Simulation summary

crystal	symmetry	case	theory	remark	result
(103)-oriented ZrAl3 surface	I4/mmm	outer planes as cut: Al/Zr/Al/Zr at depths of 0.0/0.4/0.8/1.3 Å, axes: 4.0 × 4.0 × 17.3 Å	RPBE//rev-vdW-DF2	not checked against measurements	E_surf (at mid-range chemical potentials) 1.91 J/m2
IrAl	Pm-3m	Ge on Ir's site at the antiphase boundary on (110), with a shift of 1/2[1-11], after sliding sideways from the ideal structure	r²SCAN	not checked against measurements	segregation energy at the site closest to the fault plane (negative = bound) -1.139 eV
gas-phase reaction Ni(CO)3(N2) → Ni(CO)3 + N2	-	-	ωB97M(2)//PBE0-D3(BJ)	this method missed its lab check	BDE_298 71.3 kJ/mol
amorphous multicomponent oxide with In, Ga and Zn cations in a mole ratio of 3:1:1	-	O atom (bonded to 3 In and 1 Zn at 2.11 to 2.23 Å), pristine structure from quench run 4	r²SCAN with semicore states	such values missed their lab check; a learned potential made the glass	oxygen-17 quadrupolar coupling C_Q 2.40 MHz
aqueous cleavage of the Si-O bond of Si(OH)2-O in the ring Si(OH)2O(SiH2O)2 (a cluster model of strained SiO2) by HF with H3O⁺	-	3 additional explicit water molecules, 1 M preassociated etchant, associative pathway	ωB97M-V/SMD//B3LYP-D4	this method missed its lab check	Δ‡G at 25 °C (greatest increase from the reactants or any preceding local minimum) 61.9 kJ/mol; per-bond log10 TST rate (rate in s⁻¹) for 1 M preassociated etchant at T = 25 °C 1.9
OH-terminated amorphous Al2O3 (7.2 OH nm⁻²)	-	Mo(C6H6)2 adsorbed on a full inhibitor layer of (dimethylamino)trimethylsilane (bound by SiMe3(NMe2) + H* → SiC3H9* + C2H7N; 2.7 per nm²), 1.11 nm² periodic slab, gas held at 10 Pa	transition-state theory on HSE06-D3(BJ)//r²SCAN+rVV10	not checked against measurements; a structure isn't fully relaxed; one patch of a glass that a learned potential made; the slab has a lower form; with estimated vibrations	log10 of the equilibrium fractional coverage by the intact molecule at 250 °C, ignoring reactions -6.8
electron-impact ion-pair formation from gas-phase RhF(CO)3 giving Rh(CO)3⁺ and F⁻	-	-	PBE0-D3(BJ)//ωB97X-D3(BJ)	not checked against measurements	0 K thermochemical threshold energy 8.43 eV
tetragonal (P42/nmc) Hf0.5Zr0.5O2 with S on 3.12% of the anion sites	-	cell and ions relaxed to zero stress, single Hf16Zr16O62S2 SQS cell	r²SCAN+rVV10	the tetragonal cell is distorted, and is tetragonal only on average	crystal density 8.112 g/cm^3
surface reaction SiI2CH3* → SiICH3* + I* on the Si-terminated PtSi(011) surface (axes b < a < c)	-	-	rev-vdW-DF2	this method missed its lab check; no saddle, as the path falls straight to the products	energy barrier of the proposed pathway from the adsorbed reactant 0.16 eV
bond cleavage in gaseous WHF4⁻ yielding WF4⁻ and a neutral H atom	-	-	ωB97M-V//ωB97X-D3(BJ)	not checked against measurements	energy of dissociation at 0 K 2.61 eV
bare InAs(110)	-	etch step HBr(g) → Br (on 1 In) + H (on 1 As) (HBr splitting its H-Br bond, starting over In and As), 1.57 nm² cell	HSE06-D3(BJ)//r²SCAN+rVV10	not checked against measurements	forward activation barrier starting from the adsorbed reactant 0.24 eV; transition-state energy relative to the separated reactants -0.21 eV; activation energy of the reverse reaction 1.30 eV; highest overall barrier between any state and a later state on the energy profile 0.24 eV
a-InGaZnO4 cooled at a rate of 270 × 10¹² K/s	-	O atom (bonded to 2 In, 1 Ga and 1 Zn; 3.48 Å from the defect) at interstitial H (charge -1; as H on metal; nearest metals Zn at 1.6 Å, In at 1.8 Å, Ga at 2.5 Å, Zn at 3.0 Å and In at 3.2 Å)	HSE06 on r²SCAN geometries	such values missed their lab check; a learned potential made the glass; usually not the lowest form at this charge	oxygen-17 quadrupolar coupling C_Q -2.47 MHz